As substituting for the Si of a Si dangling bond with three N back-bonds near the interface of Si<sub>3</sub>N<sub>4</sub> on the polar faces of Al<sub>0.25</sub>Ga<sub>0.75</sub>N, 1.0 Å inside the a-Si<sub>3</sub>N<sub>4</sub> layer, measured from interface 2 with the N-face (000-1) of Al<sub>0.25</sub>Ga<sub>0.75</sub>N | hybrid DFT (HSE06) (remark: one site in one model; this method missed its lab check) | Fermi level position above the Al<sub>0.25</sub>Ga<sub>0.75</sub>N VBM where the stable charge state changes between 0 and -1: 3.50 eV
interstitial H at the interfaces of SiO<sub>2</sub> on both polar surfaces of Al<sub>0.25</sub>Ga<sub>0.75</sub>N, N-face (000-1) Al<sub>0.25</sub>Ga<sub>0.75</sub>N/SiO<sub>2</sub> interface 2, 4.8 Å on the Al<sub>0.25</sub>Ga<sub>0.75</sub>N side, bonded to 1 N in charge state +1, to 3 Al in charge state -1 | hybrid DFT (HSE06) (remark: one site in one model; a metastable level; this method missed its lab check) | Fermi level position above the Al<sub>0.25</sub>Ga<sub>0.75</sub>N VBM where the stable charge state changes between 0 and -1: 1.70 eV | thermodynamic transition level (0/-1), energy below the conduction band edge of Al<sub>0.25</sub>Ga<sub>0.75</sub>N: 2.02 eV | 0/-1 CTL referenced to the VBM of amorphous SiO<sub>2</sub>: 2.64 eV | depth of the (0/-1) defect level below the conduction band edge of amorphous SiO<sub>2</sub>: 4.83 eV
near-interface H interstitial at Al<sub>2</sub>O<sub>3</sub> on Al<sub>0.25</sub>Ga<sub>0.75</sub>N(0001), amorphous Al<sub>2</sub>O<sub>3</sub> side of interface 1, 5.1 Å in, Al<sub>0.25</sub>Ga<sub>0.75</sub>N Ga face (0001), bonds to 1 O when q = +1, to 2 Al when q = -1 | hybrid DFT (HSE06) (remark: one site in one model; one charge is only metastable; the H stays a proton, with its electrons on the stack's own atoms; this method missed its lab check) | Fermi level position above the Al<sub>0.25</sub>Ga<sub>0.75</sub>N VBM where the stable charge state changes between +1 and 0: 4.95 eV | thermodynamic transition level (+1/0), energy below the conduction band edge of Al<sub>0.25</sub>Ga<sub>0.75</sub>N: -1.23 eV | +1/0 CTL referenced to the VBM of amorphous Al<sub>2</sub>O<sub>3</sub>: 5.57 eV | depth of the (+1/0) defect level below the conduction band edge of amorphous Al<sub>2</sub>O<sub>3</sub>: -0.14 eV